Relaxed structures from a DFT study of the reaction CO2* → CO* + O* on Al-terminated RuAl(100) precovered with 11.2 CO per nm²

They can include metastable forms and reference structures, such as a clean host or a free molecule. Learned potentials proposed many of the starting structures, and made any amorphous part.

A slab (Al48C12O12Ru36), relaxed in rev-vdW-DF2 with the first 48 atoms held:
108
Lattice="10.7907 0 0 -4.1503 9.9606 0 0 0 27.5" pbc="T T F"
Al 0 0 6
Al 4.15 0.83 6
Al 8.3 1.66 6
Al 1.66 2.49 6
Al 5.81 3.32 6
Al -0.83 4.15 6
Al 3.32 4.98 6
Al 7.471 5.81 6
Al 0.83 6.64 6
Al 4.98 7.471 6
Al -1.66 8.3 6
Al 2.49 9.131 6
Ru 2.075 0.415 7.496
Ru 6.225 1.245 7.496
Ru -0.415 2.075 7.496
Ru 3.735 2.905 7.496
Ru 7.886 3.735 7.496
Ru 1.245 4.565 7.496
Ru 5.395 5.395 7.496
Ru -1.245 6.225 7.496
Ru 2.905 7.056 7.496
Ru 7.055 7.886 7.496
Ru 0.415 8.716 7.496
Ru 4.565 9.546 7.496
Al 0 0 8.993
Al 4.15 0.83 8.993
Al 8.3 1.66 8.993
Al 1.66 2.49 8.993
Al 5.81 3.32 8.993
Al -0.83 4.15 8.993
Al 3.32 4.98 8.993
Al 7.471 5.81 8.993
Al 0.83 6.64 8.993
Al 4.98 7.471 8.993
Al -1.66 8.3 8.993
Al 2.49 9.131 8.993
Ru 2.075 0.415 10.489
Ru 6.225 1.245 10.489
Ru -0.415 2.075 10.489
Ru 3.735 2.905 10.489
Ru 7.886 3.735 10.489
Ru 1.245 4.565 10.489
Ru 5.395 5.395 10.489
Ru -1.245 6.225 10.489
Ru 2.905 7.056 10.489
Ru 7.055 7.886 10.489
Ru 0.415 8.716 10.489
Ru 4.565 9.546 10.489
Al 7.499 5.806 11.947
Al 4.975 7.462 11.936
Al 2.476 9.155 11.946
Al 0.01 0.015 11.954
Al 4.144 0.855 11.982
Al 8.282 1.671 11.953
Al 1.667 2.501 12.01
Al 5.79 3.299 11.972
Al -0.805 4.154 11.982
Al 3.311 4.965 11.986
Al 0.819 6.614 11.972
Al -1.643 8.287 11.954
Ru 7.889 3.737 13.447
Ru 7.08 7.876 13.421
Ru 0.416 8.72 13.446
Ru 4.547 9.564 13.419
Ru 2.087 0.4 13.506
Ru 6.194 1.265 13.54
Ru -0.434 2.079 13.506
Ru 5.435 5.368 13.465
Ru -1.214 6.204 13.54
Ru 2.865 7.081 13.463
Ru 3.724 2.907 14.016
Ru 1.252 4.556 14.015
Al 5.01 7.516 14.701
Al 8.299 1.631 14.836
Al 3.514 5.27 14.835
Al 7.477 5.849 14.83
Al -1.686 8.288 14.837
Al 2.524 9.15 14.83
Al 6.589 9.884 14.806
Al 4.186 0.618 14.923
Al 6.039 3.352 14.921
Al -1.038 4.101 14.923
Al 0.771 6.864 14.92
Al 1.463 2.196 14.989
C 3.723 3.012 15.858
C 1.355 4.601 15.856
C 6.222 9.333 16.704
C 8.496 1.553 16.831
C 7.113 6.181 16.782
C -1.825 8.481 16.83
C 2.984 8.898 16.773
C 4.486 0.472 16.919
C 6.31 3.41 16.931
C -1.278 4.284 16.924
C 0.704 7.134 16.931
C 1.234 1.871 16.994
O 3.703 3.134 17.043
O 1.481 4.633 17.04
O 6.061 9.089 17.823
O 6.929 6.335 17.909
O 3.204 8.763 17.897
O 8.591 1.504 17.98
O -1.905 8.572 17.977
O 4.657 0.353 18.05
O 1.062 1.625 18.099
O 6.485 3.444 18.066
O -1.448 4.376 18.057
O 0.664 7.306 18.065
